DFT results

Formula & Symmetry & Theory & Remark & Magnetic moment [μB per atom] \\
\hline
BaBiBS4 & C2/m, No. 12 & r2SCAN & - & 0.00 \\
Cu2AlBTe4 & I-4 & r2SCAN & - & 0.00 \\
Cu2GeTe3 & Imm2, No. 44 & r²SCAN+rVV10 & - & 0.00 \\
Hf2NiAl8 & P4/mmm, No. 123 & r2SCAN & - & 0.00 \\
Sr2AgO2Cl & R-3m, No. 166 & r2SCAN & - & 0.00 \\
TaW31 & Fm-3m, No. 225 & r2SCAN & - & 0.00 \\
Mn5Zn2Si & I4/mmm, No. 139 & r2SCAN & the magnetic order is undecided & 0.94 \\
IrP2 & P2_1/c, No. 14 & r²SCAN+rVV10 & - & 0.00 \\